Calculated properties

crystal & case & theory & remark & ¹⁷⁷Hf isotropic hyperfine parameter a_iso [MHz] & dipolar ¹⁷⁷Hf hyperfine coupling constant T (A∥ = a_iso + 2T) [MHz] \\
\hline
m-hafnium oxide & complex formed by an aluminum-on-hafnium substitution and a tungsten-on-hafnium substitution (AlHf–WHf), charge -1, spin 1, about C1 symmetry, nucleus: Hf with 7 O at 2.02 to 2.32 Å, 3.35 Å from the atom with the most spin & r²SCAN on HSE06 geometries & hardly checked against measurements for such a metal; the isotropic part lacks core polarization & 5.83 & -0.17 \\